Formula  Case  Functional  Remark  ⁶⁷Zn NMR quadrupolar coupling parameter C_Q [MHz]  ηQ
a-InGaZnO₄ (low density, 5.24 g/cc)  Zn atom (bonded to 4 O at 1.91 to 2.22 Å), pristine, quenched model 3  r²SCAN  such values missed their lab check; a learned potential made the glass; the sign means little, as η is near 1  31.5  0.92